Simulation summary

orthorhombic BaAuSF (space group Cmme), native F interstitial (F(i)), growth conditions most conducive to defect formation by r²SCAN with HSE06 band edges → E_f(q = +1, EF = E_VBM) 2.57 eV